Calculated properties

[Boltzmann equation in PET-MAD, on a structure that the potential relaxed and DFT didn't] AgCuSiTe3 in Cc, temperature: 300: relative weight of the Wigner coherence term in κ_lat at room temperature (BTE with an ML interatomic potential) = 6.60 %, MLIP-BTE ratio of four-phonon to total scattering for heat-conducting modes at room temperature = 16.6 %, Λ_50 at room temperature (phonon BTE, MLIP) = 62.9 nm, BTE-calculated a-axis lattice thermal conductivity κ_L at room temperature using a machine learning potential (MLP) = 1.73 W/mK, lattice contribution to the thermal conductivity along b at room temperature (Boltzmann transport, ML interatomic potential) = 1.35 W/mK, κ_L,c(300 K) from MLIP + phonon BTE = 1.77 W/mK
[r²SCAN] tetragonal intermetallic V2Co3Sn2 in I4/mmm: theoretical electronic band gap = 0.00 eV
[HSE06] Pb3Bi2Te6 in Fddd: theoretical smallest valence-to-conduction band separation at the same k-point = 0.88 eV
[r2SCAN+rVV10] monoclinic ordered In0.75Ga0.25S in P2_1/m: bulk modulus B = 34 GPa
[HSE06+D3] tetragonal GaInCuAgTe4 in I-4: enthalpy of formation = -0.32 eV atom⁻¹
[AMSET (on r2SCAN's bands)] cubic HfO2 in Fm-3m, wavelength: 213, thickness: 1200, diameter: 40, bias: 3, gap: HSE06, bands: semilocal: electron mobility (μ_e) in the PD = 56.0 cm²/(V s), mobility μ_p of holes in the photodiode material = 66.5 cm²/(V s)
[HSE06] Na3LiFeH6 in R-3c: theoretical smallest valence-to-conduction band separation at the same k-point = 3.73 eV
[optB86b-vdW] orthorhombic intermetallic Pt3Zn2Ga in Pmmm: crystal density = 15.03 g/cm3, formation energy with respect to competing phases = 20 meV atom⁻¹, DOS at the Fermi level = 0.22 per eV per atom
[r2SCAN+rVV10] trigonal In6AsP5 in P31m: volume per atom = 25.9 Å3/atom
[r²SCAN] IrGe in Pnma: minimum over directions of the r2SCAN phonon-limited resistivity ρ at room temperature = 21.01 micro-ohm cm, maximum-to-minimum directional resistivity ratio from the r²SCAN functional = 3.52, Ziman resistivity ρ_e-ph at T = 77 K (r²SCAN) = 6.94 micro-ohm cm, temperature coefficient of resistivity (TCR) due to electron-phonon scattering at room temperature, calculated with r2SCAN = 0.348 % per K, electron transport lifetime τ_tr at room temperature (Drude model, r2SCAN) = 5.5 fs, r2SCAN plasma frequency = 5.09 eV
[r2SCAN+U] orthorhombic PtWO4 (platinum tungsten oxide) in Cmmm, (100)-oriented surface: work function = 6.28 eV
[HSE06] monoclinic Ge5P6 in C2/m: volume per atom = 25.8 Å3/atom
[r²SCAN] Li12MgZn12In4Ge16 in I-43m, (100) surface: work function = 3.80 eV
[r²SCAN] rhombohedral AlMgCa3CO2N (11-20) in R3m: specific surface energy = 1.72 J/m^2
[r²SCAN] cubic SrPt3O4 (strontium platinum oxide) in Pm-3n: bulk modulus B = 199 GPa
[the Bethe-Salpeter equation (on r2SCAN's bands)] stibiotantalite (TaSbO4): BSE binding energy of the lowest singlet exciton = 0.318 eV, energy of the first bright exciton relative to the lowest singlet exciton = 0.000 meV, energy of the first non-dark singlet exciton relative to the lowest singlet = 0.000 meV, total oscillator strength per unit volume of the lowest-energy bright exciton = 0.37 per nm³, oscillator strength f of the lowest-energy bright exciton, maximized over light polarization = 1.1 per nm³, singlet–triplet energy gap ΔE_ST = 229.1 meV
[Boltzmann equation in PET-MAD, on a structure that the potential relaxed and DFT didn't] trigonal SrMgPt2O6 (strontium magnesium platinum oxide) in P-31m, temperature: 300: average lattice thermal conductivity at room temperature from the Boltzmann transport equation with a machine-learned potential = 9.25 W/mK, κ_L along the highest-κ_L direction (BTE, MLIP, 300 K) = 12.25 W/mK, lattice thermal conductivity along the least conductive direction at room temperature (BTE, machine-learned potential) = 3.24 W/mK, κ_L,max/κ_L,min at room temperature (MLIP, BTE) = 3.78, average isotopically pure lattice thermal conductivity at room temperature (BTE, machine-learning potential) = 9.44 W/mK, average phonon broadening relative to mode frequency at room temperature from the BTE with a machine-learning force field = 1.20 %
[r²SCAN] Li2Ti3Pd2AuIn3 in Imm2, (011) surface (remark: may be polar): specific surface energy = 1.38 J/m^2
[Boltzmann equation in PET-MAD, on a structure that the potential relaxed and DFT didn't] monoclinic RhNaGeO4 in P2_1/m, temperature: 300: average lattice thermal conductivity at room temperature from the Boltzmann transport equation with a machine-learned potential = 11.11 W/mK, κ_L along the highest-κ_L direction (BTE, MLIP, 300 K) = 17.76 W/mK, lattice thermal conductivity along the least conductive direction at room temperature (BTE, machine-learned potential) = 2.61 W/mK, κ_L,max/κ_L,min at room temperature (MLIP, BTE) = 6.82, average isotopically pure lattice thermal conductivity at room temperature (BTE, machine-learning potential) = 11.26 W/mK, average phonon broadening relative to mode frequency at room temperature from the BTE with a machine-learning force field = 1.65 %
[r²SCAN] monoclinic NaAlSi6OC4N14 in P2_1: shear modulus G = 32 GPa, E = 82 GPa
[r²SCAN] trigonal Ti9Ge2N8 (0001) in P-3m1: specific surface energy = 0.98 J/m^2
[r2SCAN+U] triclinic Nb3V3O8 (niobium vanadium oxide) in P-1: bulk modulus B = 167 GPa
[Boltzmann equation in PET-MAD, on a structure that the potential relaxed and DFT didn't] monoclinic Y2Mo3O12 (yttrium molybdenum oxide) in P2_1/c, temperature: 300: relative weight of the Wigner coherence term in κ_lat at room temperature (BTE with an ML interatomic potential) = 33.00 %, MLIP-BTE ratio of four-phonon to total scattering for heat-conducting modes at room temperature = 5.0 %, Λ_50 at room temperature (phonon BTE, MLIP) = 22.0 nm, BTE-calculated a-axis lattice thermal conductivity κ_L at room temperature using a machine learning potential (MLP) = 2.12 W/mK, lattice contribution to the thermal conductivity along b at room temperature (Boltzmann transport, ML interatomic potential) = 1.76 W/mK, κ_L,c(300 K) from MLIP + phonon BTE = 1.43 W/mK
[r²SCAN] orthorhombic PtHfO4 (platinum hafnium oxide) in Pnma, temperature: 300: κ_L,c(300 K) from DFT (r2SCAN) + phonon BTE = 2.46 W/mK